Calculated properties

ZrSc2MgO [P4/mmm], V_Zr^{0} defect, supercell of 40 atoms by BLYP => electronic density of states near the Fermi level (within about 0.4 eV) 0.738 states/eV per atom
Hf5Co2Sb [Fmmm], neutral Sb vacancy, 32-atom cell by rev-vdW-DF2 => electronic density of states near the Fermi level (within about 0.4 eV) 1.099 states/eV per atom
Sn4PdRhCa2 [Amm2] by hybrid DFT (HSE06) => electronic density of states near the Fermi level (within about 0.4 eV) 0.315 states/eV per atom
VMo3Se5Te3 [Pm] by DFT (LDA) => electronic density of states near the Fermi level (within about 0.4 eV) 0.427 states/eV per atom
IrO2 [P42/mnm], Pd substituting for Ir, 1 in 8 by DFT (r2SCAN) => electronic density of states near the Fermi level (within about 0.4 eV) 0.504 states/eV per atom
PtZrSe2Te2 [P3m1], V_Zr^{0} defect (next to 3 Se and 3 Te), supercell of 36 atoms by rVV10 => electronic density of states near the Fermi level (within about 0.4 eV) 0.385 states/eV per atom
RhIrTa6 [Pm-3] by DFT-PBEsol => electronic density of states near the Fermi level (within about 0.4 eV) 0.614 states/eV per atom, Ta3Ir–Ta3Rh mixing energy (Pm-3n endmembers as reference) 0.502 meV/atom
MoTiC2 [R3m], Si_C defect (site 2 of 2), 3.85% Si substitution by r²SCAN+SOC => electronic density of states near the Fermi level (within about 0.4 eV) 0.103 states/eV per atom
GaPd2LaMg [I-4m2], Si_Ga defect, 1 in every 5 substituted by r²SCAN+rVV10 => electronic density of states near the Fermi level (within about 0.4 eV) 0.567 states/eV per atom
PtRh5 [P-62m] by SCAN+rVV10 => electronic density of states near the Fermi level (within about 0.4 eV) 1.674 states/eV per atom
GaFe4Ti3 [P4/mmm] by DFT-PBEsol (remark: doubtful) => electronic density of states near the Fermi level (within about 0.4 eV) 0.734 states/eV per atom
Cu6MgO8 [Fm-3m], O_i^{0} defect, supercell of 30 atoms by DFT (LDA) => electronic density of states near the Fermi level (within about 0.4 eV) 0.521 states/eV per atom
beta-Cr2N [P-31m], Cu substituting for Cr, 1 in 18 by DFT-PBEsol => electronic density of states near the Fermi level (within about 0.4 eV) 0.997 states/eV per atom
CuAg2Mg4 [R-3m], Al_Mg defect (11-fold site), 1 in every 16 substituted by hybrid DFT (HSE06) => electronic density of states near the Fermi level (within about 0.4 eV) 0.283 states/eV per atom
HfC2 [Cmmm] by DFT (r2SCAN) => electronic density of states near the Fermi level (within about 0.4 eV) 0.163 states/eV per atom
V5Mn6Ga [C2/m] by DFT-PBEsol (remark: doubtful: it relaxed to a cell whose proportions differ from the given one's by over 8%) => electronic density of states near the Fermi level (within about 0.4 eV) 0.641 states/eV per atom, spin polarization P close to the Fermi level -31.78 %, maximum atom-resolved spin moment 0.661 μ_B
Ni3Co5Ru2 [P3m1], Fe_Co defect (next to 9 Co and 3 Ru), 20% Fe substitution by DFT-PBEsol => electronic density of states near the Fermi level (within about 0.4 eV) 1.238 states/eV per atom, spin polarization P close to the Fermi level -25.67 %, maximum atom-resolved spin moment 1.755 μ_B
Ba2Mg4InGa3 [P-4m2], Cd substituting for Mg (site 2 of 3), 1 in 16 by MGGAC => electronic density of states near the Fermi level (within about 0.4 eV) 0.571 states/eV per atom
TaTi4Hf3N8 [R-3m] by DFT (r2SCAN) => electronic density of states near the Fermi level (within about 0.4 eV) 0.390 states/eV per atom
Sc2ZrO [Cmmm], neutral Sc vacancy, 36-atom cell by hybrid DFT (HSE06) => electronic density of states near the Fermi level (within about 0.4 eV) 0.666 states/eV per atom
Mo2WReNb8 [C2/m] by DFT-PBEsol => electronic density of states near the Fermi level (within about 0.4 eV) 0.778 states/eV per atom, Nb4WMo–Nb4ReMo mixing energy (Cmmm endmembers as reference) -1.480 meV/atom
Bi2SnY4 [I-42d] by DFT (r2SCAN) => electronic density of states near the Fermi level (within about 0.4 eV) 0.864 states/eV per atom
Sc4Pt2PdCu [R-3m], neutral Pd vacancy, 32-atom cell by hybrid DFT (HSE06) => electronic density of states near the Fermi level (within about 0.4 eV) 0.513 states/eV per atom
Al8YCa3 [P3m1], Al_Ca^{0} defect (next to 12 Al, 1 Ca and 3 Y), supercell of 36 atoms by hybrid DFT (HSE06) => electronic density of states near the Fermi level (within about 0.4 eV) 0.446 states/eV per atom
β-AlCo, Ni_Co defect, 1 in every 16 substituted by hybrid DFT (HSE06) => electronic density of states near the Fermi level (within about 0.4 eV) 0.286 states/eV per atom
HfTa3N6 [P21/m] by hybrid DFT (HSE06) => electronic density of states near the Fermi level (within about 0.4 eV) 0.175 states/eV per atom
Rh2Ga5 [P-1], neutral Ga vacancy (12-fold site), 28-atom cell by DFT-PBEsol => electronic density of states near the Fermi level (within about 0.4 eV) 0.257 states/eV per atom
Ru3Hf5 [P4/mmm], Pd_Ru defect (site 1 of 2), 1 in every 12 substituted by DFT (r2SCAN) => electronic density of states near the Fermi level (within about 0.4 eV) 0.668 states/eV per atom
Sn3Ti5 [P6_3/mcm], Y_Ti defect (15-fold site), 1 in every 20 substituted by DFT (LDA) => electronic density of states near the Fermi level (within about 0.4 eV) 0.943 states/eV per atom
CuPt7 [Fm-3m], Ni_Cu defect, 1 in every 4 substituted by DFT-PBEsol => electronic density of states near the Fermi level (within about 0.4 eV) 1.252 states/eV per atom, spin polarization P close to the Fermi level -8.56 %, maximum atom-resolved spin moment 0.890 μ_B
GaMnGe [I4/mmm], V_Ge^{0} defect, supercell of 30 atoms by DFT-PBEsol => electronic density of states near the Fermi level (within about 0.4 eV) 0.533 states/eV per atom, spin polarization P close to the Fermi level -30.93 %, net μ_spin per cell 18.79 μ_B, maximum atom-resolved spin moment 2.014 μ_B
Ir3Ta2Mg2 [R-3m], Ta_Mg^{0} defect, supercell of 28 atoms by DFT (r2SCAN) => electronic density of states near the Fermi level (within about 0.4 eV) 0.356 states/eV per atom